SrCa2SbO6 (P1); r2SCAN shifted to the HSE06 gap; direct absorption at 589 nm: 18 per μm
Ba4Ti3O10 (Fmm2), point defect Fe_Ti, crystallographic site 8c, frac. coords. [0, 0.14, 0.49]; r2SCAN with HSE06 band edges; classical barrier to nonradiative capture (electron capture at charge 0): 0.20 eV; emission peak if radiative (electron capture at charge 0): 0.97 eV